| Formula | Space group | Case | Functional | Mean separation of the defect's aluminum atom from 4 neighbouring oxygen atoms [Å] |
|---|---|---|---|---|
| wurtzite zinc monoxide | P6_3mc | substitutional Al on the Zn site next to substitutional Cu on the Zn site, defect charge +1, Cs point symmetry | HSE06 at r²SCAN's lattice | 1.787 |